DFT results

ClF3 on the Si(100)-(2×1):Cl surface, one Cl on every dimer atom (coverage 0.85 per nm², reacted: split into Cl (on Si) and 3 × F (on Si), 3 Cl-F bonds opened) was studied in ωB97M-V//r²SCAN+rVV10 (remark: not checked against measurements; other products may be lower), where its reaction energy for chemisorption from the gas, with reaction at the surface (negative = exothermic) equals -11.20 eV.
Within rev-vdW-DF2//r²SCAN+rVV10, XeF2 adsorbed on an α-cristobalite SiO2(101) slab carrying 4.9 Si-CH3 per nm² (coverage 0.61 per nm², reacted: split into XeCH3F (with CH3 from the surface, unbound) and F (on Si), 1 Xe-F bond opened) (remark: not checked against measurements; other products may be lower) is found to have a reaction energy for chemisorption from the gas, with reaction at the surface (negative = exothermic) of -1.97 eV.
BuPO3H2 adsorbed on amorphous HfO2 with 6.7 OH per nm² (coverage 0.42 per nm², reacted: split into C4H10PO3 (on Hf) and H (on O), 1 O-H bond opened) was studied in HSE06-D3//r²SCAN+rVV10 (remark: not checked against measurements; one small patch, and a learned potential made the glass; other products may be lower), where its reaction energy for chemisorption from the gas, with reaction at the surface (negative = exothermic) equals -2.79 eV.
Within r²SCAN+rVV10, acetic acid adsorbed on bare α-Al2O3(0001) (coverage 0.73 per nm², reacted: split into C2H3O2 (on Al) and H (on O), 1 O-H bond opened) (remark: other products may be lower) is found to have a reaction energy for chemisorption from the gas, with reaction at the surface (negative = exothermic) of -2.42 eV.